{"formula": "Zr5NbC6", "sg": "C2/m, No. 12", "case": "neutral C vacancy (site 2 of 2), 36-atom cell", "xc": "r2SCAN+rVV10", "density of states within about 0.4 eV of the Fermi level [states/eV per atom]": 0.203}
{"formula": "MgHf2In3", "sg": "Cmmm", "case": "(100) surface, 8.3 Å film", "xc": "BEEF-vdW", "work function [eV]": 4.25}
{"formula": "Ga4Al4As7Sb", "sg": "Cm, No. 8", "case": "neutral As vacancy (site 1 of 7), 32-atom cell, from the pure elements", "xc": "HSE06 hybrid DFT", "remark": "doubtful: it includes the strain energy of another functional's geometry", "formation energy [eV]": 3.63}
{"formula": "Ba2AuP", "sg": "R3m", "xc": "HSE06 hybrid DFT", "lattice constant a [Å]": 4.645, "lattice constant c [Å]": 24.14, "density [g/cm³]": 5.550, "mean distance to the nearest neighbour [Å]": 3.262, "shortest distance between two atoms [Å]": 3.164}
{"formula": "MgIrRhAl(110)", "sg": "F-43m, No. 216", "case": "4.3 Å film", "xc": "r2SCAN meta-GGA", "mean distance to the nearest neighbour [Å]": 2.563, "distance between the film's outermost nuclei [Å]": 2.907, "shortest distance between two atoms [Å]": 2.498}
{"formula": "CsZnBr3(001)", "sg": "C2/m, No. 12", "case": "11.6 Å film", "xc": "TPSS", "remark": "doubtful: it includes the strain energy of another functional's geometry", "surface energy [J/m²]": 0.02}
{"formula": "MoPt2Si3", "sg": "Pmc21, No. 26", "case": "substitutional Ir on the Pt site (10-fold site), 1 in 8", "xc": "HSE06 hybrid DFT", "substitution energy [eV]": -0.10}
{"formula": "Rh5Cu(010)", "sg": "C2/m, No. 12", "case": "5.6 Å film", "xc": "HSE06 hybrid DFT", "work function [eV]": 4.92}
{"formula": "Pd3Ni3Sn2", "sg": "Pmmm, No. 47", "case": "neutral Pd vacancy (next to 6 Ni, 2 Pd and 4 Sn), 32-atom cell, from the pure elements", "xc": "HSE06 hybrid DFT", "remark": "doubtful: it includes the strain energy of another functional's geometry", "formation energy [eV]": 1.71}
{"formula": "MnFe2Co3Ni6", "sg": "P2/m, No. 10", "case": "neutral Fe-on-Co antisite defect (next to 4 Co, 2 Fe, 2 Mn and 4 Ni), 24-atom cell, from the pure elements", "xc": "HSE06 hybrid DFT", "remark": "doubtful: it includes the strain energy of another functional's geometry", "formation energy [eV]": 0.17}
{"formula": "Bi3InTe6", "sg": "Cm, No. 8", "case": "substitutional Sb on the Bi site (site 3 of 3), 1 in 9", "xc": "DFT-LDA", "remark": "doubtful: it includes the strain energy of another functional's geometry", "substitution energy [eV]": 0.25}
{"formula": "Hf3P", "sg": "Cmcm, No. 63", "xc": "PET-MAD-S 1.6 (machine-learned potential)", "formation energy [eV per atom]": -0.86}
{"formula": "CdHg3ZnSe5(010)", "sg": "Imm2, No. 44", "case": "8.5 Å film", "xc": "r2SCAN meta-GGA", "surface energy [J/m²]": 0.24}
{"formula": "In2Ga6As5Sb3", "sg": "P3m1, No. 156", "xc": "vdW-DF-C09", "computed gap between filled and empty levels [eV]": 0.000}
{"formula": "Ta2W2SSe7", "sg": "P3m1, No. 156", "xc": "r2SCAN+D3(BJ)", "lattice constant a [Å]": 3.356, "lattice constant c [Å]": 25.79}
{"formula": "BaPdSnSi2", "sg": "I4mm", "xc": "SCAN", "density of states within about 0.4 eV of the Fermi level [states/eV per atom]": 0.329}